Computed values

| formula | space group | theory | remark | energy of mixing from AgPbTeF and LiPbTeF in the P4/nmm structure [meV/atom] |
|---|---|---|---|---|
| LiAg3Pb4Te4F4 | I-42m | HSE12 | doubtful: it includes the strain energy of another functional's geometry | -3.044 |